Simulation summary

Within r²SCAN+rVV10, P63mc ZnS(0001)A [4H polytype] on Fm-3m CaF2(111) is found to have a W_sep of 0.71 J/m2. Within r²SCAN with HSE06 band edges, Ba on the Mg site (Ba_{Mg}) in double perovskite barium magnesium tungstate is found to have a (0/1+) level relative to the valence band maximum of 1.19 eV and a (0/1+) level's depth below the conduction band minimum of 3.13 eV. CuInZrSe2S (space group Cmcm) was studied in r²SCAN + spin-orbit coupling (remark: The undoped crystal's own electrons and holes change the coefficient by 10 μV/K or more up to 10¹⁸ per cm³ at 600 K and up to 10¹⁹ at 900 K, and the second set's often at heavier doping and lower temperature too. Those values hang on the gap, and on giving electrons and holes the same relaxation time. r2SCAN usually makes a gap too narrow. HSE06 gives these bands a gap of 0.79 eV), where its intrinsic Seebeck coefficient at 900 K equals 7 μV/K. W replacing Ta (W_{Ta}) in beta-trilithium tantalate was studied in r²SCAN with HSE06 band edges, where its (3-/2-) level relative to the valence band maximum equals 5.58 eV and its (3-/2-) level's depth below the conduction band minimum equals 0.63 eV.